DFT results

Calculations on Ba₃Se₂S (C2/c) with r2SCAN+rVV10 yield a C46 of 11.8 GPa.
With DFT (r2SCAN), we obtain for Hf₄Co₃Cu (Pmm2) a Hf 5d PDOS per atom integrated over occupied states of 3.1, a normalized first moment of the occupied Hf 5d projected density of states about E_F of -2.30 eV, a Co 3d PDOS per atom integrated over occupied states of 7.9, a normalized first moment of the occupied Co 3d projected density of states about E_F of -1.93 eV, a Cu 3d PDOS per atom integrated over occupied states of 9.6 and a normalized first moment of the occupied Cu 3d projected density of states about E_F of -3.89 eV.
With r2SCAN+rVV10, we obtain for Y₃SbTe₂ (P-3m1) a modulus of rigidity of 34.0 GPa, an elastic modulus of 87.1 GPa, a Poisson's ratio σ of 0.28, a density of 6.11 g cm⁻³, a K of 66.8 GPa and a universal elastic anisotropy (A_U) of 2.7.
Calculations on AcTl3 (Pm-3m) with DFT (r2SCAN) yield a Tl 6p PDOS per atom integrated over occupied states of 1.7 and a normalized first moment of the occupied Tl 6p projected density of states about E_F of -2.33 eV.
Calculations on LaPd₃Ga₉ (C2/m) with DFT (r2SCAN) yield a density of states at the Fermi level of 0.33 per eV per atom.
With r2SCAN+rVV10, we obtain for Rb2YAcSe4 (P2/m) a V_zz(Y) of 2.09 ×10²¹ V/m², a η of the EFG at Y of 0.17, a V_zz(Ac) of 12.8 ×10²¹ V/m² and a η of the EFG at Ac of 0.69.
Calculations on La₆US₁₂ (R-3) with r2SCAN+rVV10 yield an ab-plane hole mass of 3.6 m_0 and an effective mass of holes in the c direction of 14 m_0.
With DFT (r2SCAN), we obtain for Ra₂LuReO₆ (Fm-3m) a density of states at the Fermi level of 0.43 per eV per atom.